Ta2Nb2Se3S3 (space group Pm)
functional: DFT-PBEsol
cell volume per atom: 18.4 A^3/atom

HfZrCTe (space group P63mc), neutral H interstitial, 32-atom cell
functional: DFT-r2SCAN
density of states within about 0.4 eV of the Fermi energy: 0.267 states/eV per atom

(11-20) Ni4PdCo surface (space group P3m1, No. 156), d_slab = 7.6 Å
functional: AM05
vacuum work function: 4.15 eV

AlPtHf (space group P-62c, No. 190), Pd_Pt (9-fold site), 1/12 substitution
functional: DFT-HSE06
ΔE_sub: 0.85 eV

Ga6PtHf (space group R-3m, No. 166)
functional: DFT-PBEsol
density of states within about 0.4 eV of the Fermi energy: 0.314 states/eV per atom

(100) InAg5Au4 surface (space group C2/m, No. 12), d_slab = 7.2 Å
functional: DFT-PBEsol
computed Eg: 0.00 eV

(110) AlNiS2 surface (space group I-42d, No. 122), d_slab = 7.3 Å
functional: DFT (LDA)
computed Eg: 0.00 eV

(110) CoMnVSi surface (space group F-43m, No. 216), d_slab = 7.9 Å
functional: vdW-DF
density of states within about 0.2 eV of the Fermi energy: 0.722 states/eV per atom
spin polarization ratio near the Fermi energy: 0.08 %
largest single-site spin moment (m_max): 0.450 μB

Cs3FrH4O4 (space group P1, No. 1)
functional: DFT-PBEsol
bulk modulus B: 24 GPa

Ag4CuZn5 (space group P4/mmm), (101) surface, 11.5 Å film
functional: DFT-r2SCAN
remark: doubtful: the cells may differ in a second way, such as a distortion that only some of them made, so their differences needn't come from the stated change
γ_surf: 1.16 J/m2

(110) MoGeSi surface (space group P4/mmm, No. 123), d_slab = 4.6 Å
functional: DFT-PBEsol
γ_surf: 2.07 J/m2

CaCu2GeS4 (space group I-42m)
functional: DFT-HSE06
lattice parameter a: 5.907 Å
unit cell dimension c: 9.543 Å
density: 3.671 g/cm^3
mean nearest-neighbour distance: 2.320 Å
shortest nearest-neighbor distance: 2.219 Å

GaMo2C MAX phase (space group P63/mmc, No. 194), Cr_Ga, 1/8 substitution
functional: DFT-HSE06
ΔE_sub: 1.05 eV

IrNb, (101)-oriented film, ca. 9 Å thick, outermost niobium exchanged for manganese
functional: DFT-r2SCAN
magnetic moment: 0.86 μB per atom

W2MoGe3Si3 (space group I4mm)
functional: DFT-HSE06
density of states within about 0.2 eV of the Fermi energy: 0.062 states/eV per atom

magnesium disulfate (MgS2O7) (space group P-1, No. 2), Sb_Mg (site 1 of 2), dopant: Sb, 16.7%
functional: DFT-PBEsol
total magnetization of the cell: 1 μB
largest single-site spin moment (m_max): 0.282 μB

AlTa2ZrC2 (space group P63/mmc, No. 194), neutral H_i, calculated in a cell of 48 atoms
functional: DFT-PBEsol
remark: doubtful: the average over energy may be far from the value at the Fermi level itself, and can even change the other way
density of states within about 0.4 eV of the Fermi energy: 0.279 states/eV per atom

Ni2W3N (space group P4132, No. 213), P_N, 1/4 substitution
functional: HISS
density of states within about 0.4 eV of the Fermi energy: 0.385 states/eV per atom

AgCu2Fr3Sb2 (space group C2/m, No. 12)
functional: DFT-r2SCAN
me*: 0.36 mₑ

TaMn2B4 (space group Immm), (010) surface, 7.8 Å film
functional: DFT-HSE06
remark: doubtful: it includes the strain energy of another functional's geometry
γ_surf: 3.41 J/m2

AlAg7 (space group Immm, No. 71)
functional: SOGGA
density of states within about 0.4 eV of the Fermi energy: 0.276 states/eV per atom

HfTa3C4 (space group Cmmm), neutral Ta vacancy (site 2 of 2), 32-atom cell, from the pure elements
functional: DFT-HSE06
remark: doubtful: it includes the strain energy of another functional's geometry
formation energy E_f: 5.59 eV

SnSb3 (space group Pmm2, No. 25), neutral V_Sb (next to 6 Sb), supercell of 32 atoms, under tin-rich conditions
functional: DFT (LDA)
remark: doubtful: it includes the strain energy of another functional's geometry
formation energy E_f: 1.50 eV

Sr2ZnPAs (space group P21/m), (100) surface, 21.1 Å film
functional: PBEsol+D3(BJ)
remark: doubtful: it includes the strain energy of another functional's geometry
γ_surf: 0.73 J/m2

MgSn2Sb2 (space group Cmc21), (100) surface, 9.5 Å film
functional: SG4
vacuum work function: 3.84 eV

BaZn2Sb2 (space group P4/nmm), (100) surface, 10.1 Å film
functional: DFT-r2SCAN
mean nearest-neighbour distance: 2.870 Å
height difference between the highest and lowest nuclei in the film: 7.937 Å
shortest nearest-neighbor distance: 2.722 Å

(100) SnTe3 surface (space group P4/nmm, No. 129), d_slab = 11.0 Å
functional: DFT-HSE06
remark: doubtful: it includes the strain energy of another functional's geometry
γ_surf: 0.21 J/m2

GaNiGd (space group P-62m, No. 189)
functional: DFT-PBEsol
density: 9.073 g/cm^3
mean nearest-neighbour distance: 2.657 Å
lattice parameter a: 6.865 Å
unit cell dimension c: 3.843 Å
average distance from Ga to its 12 nearest neighbors: 2.895 Å

ordered K2AgAuSe1.5S0.5 (space group Imm2, No. 44)
functional: DFT-PBEsol
cell volume per atom: 26.1 A^3/atom

ordered Na0.5Li0.5BC (space group Pmm2, No. 25)
functional: DFT-HSE06
arithmetic mean of the Voigt and Reuss shear moduli: 106.6 GPa
Hill-averaged Young's modulus: 258.9 GPa
alloy formation enthalpy from the P-6m2 parent compounds NaBC and LiBC: 38.24 meV per atom
ν (Hill average): 0.215
polycrystalline longitudinal sound velocity: 11.03 km s⁻¹
S-wave velocity of the polycrystalline material: 6.649 km s⁻¹

GaIrYLa, (010)-oriented film, approximately 10 Å thick, indexed in the ordered unit cell, with In on the outermost Ga sites
functional: HISS+SOC
computed Eg: 0.00 eV

(001) TiYF6 surface (space group Fm-3m, No. 225), d_slab = 12.4 Å
functional: DFT-r2SCAN
mean nearest-neighbour distance: 1.976 Å
height difference between the highest and lowest nuclei in the film: 12.09 Å
shortest nearest-neighbor distance: 1.786 Å